Calculated properties

We ran DFT-r2SCAN on an O atom (bonded to 3 In and 1 Zn; 3.34 Å from the defect) at an O vacancy (charge +2; the missing O was bonded to 1 In, 1 Ga and 1 Zn; nearest metals Zn at 2.3 Å, In at 3.3 Å, Ga at 3.3 Å and In at 3.6 Å) in a-InGaZnO4 at a low density of 4.75 g/cm³ (remark: not checked against measurements; a learned potential made the glass; without the cell's charged background, about 0.2 eV higher per unit of positive charge; with the core hole its sign may differ) and found that its ΔEB(O 1s, initial state) with respect to the pristine-film O average is 0.06 eV and its O 1s BE shift (initial state only, same atom, defective minus pristine) is 0.07 eV.

When an O atom (neighbours Zn at 1.91 Å (which has 4 O), Zn at 1.93 Å (4 O), Zn at 2.01 Å (4 O), Ga at 2.23 Å (5 O)) in amorphous mixed oxide of indium, gallium and zinc in the atomic proportions 1:3:2 (defect-free quenched configuration #5) is calculated with DFT-r2SCAN (remark: not checked against measurements; a learned potential made the glass), the ΔEB(O 1s, initial state) with respect to the pristine-film O average is -0.32 eV.

We ran DFT-r2SCAN on an O atom (bonded to 2 Ga and 1 Zn; to 2 Ga and 2 Zn without the defect; 3.54 Å from the defect) at interstitial H (charge -1; as H on metal; nearest metals Ga at 1.6 Å, Zn at 1.8 Å, Zn at 2.8 Å, Ga at 2.9 Å and Ga at 2.9 Å) in amorphous oxide of Ga and Zn in the atomic ratio 1:2 (remark: not checked against measurements; a learned potential made the glass; usually not the lowest form at this charge; without the cell's charged background, about 0.2 eV higher per unit of positive charge; with the core hole its sign may differ) and found that its ΔEB(O 1s, initial state) with respect to the pristine-film O average is 0.50 eV and its O 1s BE shift (initial state only, same atom, defective minus pristine) is -0.15 eV.

When an O atom (bonded to 4 In; to 3 In without the defect; 3.62 Å from the defect) at interstitial H (charge -1; as a hydroxyl; nearest metals In at 2.6 Å, Ga at 2.6 Å, Ga at 2.8 Å, In at 2.8 Å and In at 3.1 Å) in amorphous mixed oxide of indium, gallium and zinc in the atomic proportions 10:1:1 is calculated with DFT-r2SCAN (remark: not checked against measurements; a learned potential made the glass; it may ionize in a larger cell; metals trap two of the electrons, and in HSE06 such forms are almost never as stable as charge +1; includes a lasting rearrangement of the glass; without the cell's charged background, about 0.2 eV higher per unit of positive charge; with the core hole its sign may differ), the ΔEB(O 1s, initial state) with respect to the pristine-film O average is -0.06 eV and the O 1s BE shift (initial state only, same atom, defective minus pristine) is 0.02 eV.

When an O atom (bonded to 1 In and 2 Ga; 2.86 Å from the defect) at an O vacancy holding one H (charge +1; as H on metal; the missing O was bonded to 2 In, 1 Ga and 1 Zn; nearest metals Ga at 1.8 Å, In at 2.1 Å, Zn at 2.5 Å, In at 2.5 Å and In at 3.6 Å) in amorphous mixed oxide of indium, gallium and zinc in the atomic proportions 2:3:1 is calculated with DFT-r2SCAN (remark: not checked against measurements; a learned potential made the glass; without the cell's charged background, about 0.2 eV higher per unit of positive charge; with the core hole its sign may differ), the ΔEB(O 1s, initial state) with respect to the pristine-film O average is 0.03 eV and the O 1s BE shift (initial state only, same atom, defective minus pristine) is 0.07 eV.

We ran DFT-r2SCAN on an O atom (bonded to 1 In, 1 Ga and 2 Zn; 2.82 Å from the defect) at interstitial H (charge -1; as a hydroxyl; nearest metals Zn at 2.5 Å, Zn at 2.6 Å, Ga at 2.7 Å, In at 2.8 Å and Ga at 3.0 Å) in amorphous mixed oxide of indium, gallium and zinc in the atomic proportions 2:1:1 (remark: not checked against measurements; a learned potential made the glass; the structure isn't a minimum in HSE06; metals trap two of the electrons, and in HSE06 such forms are almost never as stable as charge +1; includes a lasting rearrangement of the glass; without the cell's charged background, about 0.2 eV higher per unit of positive charge; with the core hole its sign may differ) and found that its ΔEB(O 1s, initial state) with respect to the pristine-film O average is 0.23 eV and its O 1s BE shift (initial state only, same atom, defective minus pristine) is -0.01 eV.

We ran DFT-r2SCAN on an O atom (bonded to 2 In and 2 Zn; 2.95 Å from the defect) at interstitial H (charge -1; as H on metal; nearest metals Zn at 1.7 Å, In at 1.8 Å, Zn at 3.0 Å, In at 3.2 Å and In at 3.3 Å) in amorphous oxide of In and Zn in the atomic ratio 2:1 (remark: not checked against measurements; a learned potential made the glass; usually not the lowest form at this charge; without the cell's charged background, about 0.2 eV higher per unit of positive charge; with the core hole its sign may differ) and found that its ΔEB(O 1s, initial state) with respect to the pristine-film O average is 0.25 eV and its O 1s BE shift (initial state only, same atom, defective minus pristine) is 0.17 eV.

We ran DFT-r2SCAN on an O atom (bonded to 2 In and 1 Ga; 3.39 Å from the defect) at an O vacancy holding one H (charge -1; as H on metal; the missing O was bonded to 1 In, 1 Ga and 1 Zn; nearest metals Ga at 1.9 Å, Zn at 1.9 Å, In at 2.2 Å, In at 3.5 Å and Ga at 3.5 Å) in amorphous In-Ga-Zn oxide (In:Ga:Zn = 2:1:2) (remark: not checked against measurements; a learned potential made the glass; it may ionize in a larger cell; metals trap two of the electrons, and in HSE06 such forms are almost never as stable as charge +1; without the cell's charged background, about 0.2 eV higher per unit of positive charge; with the core hole its sign may differ) and found that its ΔEB(O 1s, initial state) with respect to the pristine-film O average is -0.64 eV and its O 1s BE shift (initial state only, same atom, defective minus pristine) is -0.19 eV.

We ran DFT-r2SCAN on an O atom (bonded to 3 Ga; 3.83 Å from the defect) at an O vacancy (charge +2; the missing O was bonded to 4 Ga; nearest metals Ga at 2.1 Å, Ga at 2.2 Å, Ga at 2.3 Å, Ga at 2.4 Å and Ga at 3.3 Å) in amorphous Ga2O3 (remark: not checked against measurements; a learned potential made the glass; without the cell's charged background, about 0.2 eV higher per unit of positive charge; with the core hole its sign may differ) and found that its ΔEB(O 1s, initial state) with respect to the pristine-film O average is -0.27 eV and its O 1s BE shift (initial state only, same atom, defective minus pristine) is 0.10 eV.